First-principles data

low-density non-crystalline InGaZnO4 (mass density 4.75 g/cm³), In atom (bonded to 5 O at 2.05 to 2.22 Å), pristine, quenched model 4 by LAK on r2SCAN geometries (remark: such values missed their lab check, which had only other elements; a learned potential made the glass; the sign means little, as η is near 1) → quadrupole coupling constant C_Q of ¹¹⁵In 93 MHz
α-cristobalite SiO2(101) surface with 4.9 single silanol groups/nm², reaction O-AlMe(OiPr)* + NH2 → O-Al(OiPr)(CH2)* + NH3 (hydrogen abstraction by a radical; following O-H* + AlMe2(OiPr) → O-AlMe(OiPr)* + CH4; the grafted Al is bonded to one O and one OH of the surface), slab area 1.63 nm² per cell by r2SCAN+rVV10 → TS bond length of the new N-H bond 1.36 Å, saddle-point distance R(C···H) of the bond broken in the reaction 1.26 Å, imaginary wavenumber of the transition state (lower limit) 1192 1/cm